DFT results

1. tetragonal LiFrTe [P4/nmm]: r2SCANh calculated band gap 2.87 eV
2. trigonal GeBiTe₃ [P3̄1m], free-standing 2D crystal, 3-layer slab: LDA calculated band gap 0.47 eV
3. hexagonal BiBaLi(112̄0) surface [P6₃/mmc], 12.4 Å thick layer: sX-LDA calculated band gap 0.38 eV
4. hexagonal GaPt₂Mg(112̄0) surface [P6₃/mmc], 10.6 Å thick layer: HISS calculated band gap 0.00 eV
5. Ag₄Mg₂Sr, thin film exposing the (100) face, ca. 11 Å thick, in the ordered crystal's own setting, outermost Ag sites occupied by Au: HSE calculated band gap 0.00 eV
6. tetragonal SnPd₅Te₂ [I4/mmm], free-standing 2D crystal, 1L nanosheet: HISS calculated band gap 0.00 eV
7. cubic GaCoMo₄Se₈ [F4̄3m]: HSE (remark: doubtful: the cell's symmetry or starting geometry may have kept it from a lower structure) calculated band gap 0.00 eV
8. trigonal ordered Sn₀.₂₅Si₀.₂₅Ge₀.₅(101̄0) surface [P3̄m1], d_slab = 10.7 Å, hydrogen termination: HSE calculated band gap 0.90 eV
9. orthorhombic Zn₈Pt₂Mn(010) surface [Immm], 7.0 Å thick layer: PBEsol+DMFT (remark: not the ground state) calculated band gap 0.00 eV
10. AlCo₂Mn, thin film exposing the (110) face, ~10 Å thick, outermost Al replaced by Si: PBEsol+DMFT calculated band gap 0.00 eV
11. orthorhombic KGeNO(100) surface [Pca2₁], 5.7 Å thick layer: HISS+SOC calculated band gap 4.05 eV
12. monoclinic ordered Mg₀.₅Hg₀.₅Te₀.₅Se₀.₅ [Pm]: r²SCAN calculated band gap 0.76 eV